r²SCAN gives zinc-blende aluminium antimonide an Al–Sb interatomic distance (4 closest Sb neighbours) of 2.68 Å and a longitudinal force constant Φ_L(Al–Sb) for the 4 Sb atoms nearest to Al of 5.0 eV/Å².